{"formula": "bilayer of SnSSe (S-Sn-Se from the bottom) on GaSe midway between AbbA BaC and AbbA CbA stacking", "case": "bottom-up stacking notation, uppercase anions, strained into a commensurate 1×1 cell", "xc": "optB86b-vdW", "remark": "not checked against measurements; sensitive to the choice of valence shells", "relative stacking energy (AbbA BaC set to zero) [meV per unit cell]": 13.71, "interlayer gap Δz between the interfacial atomic planes [angstrom]": 3.164}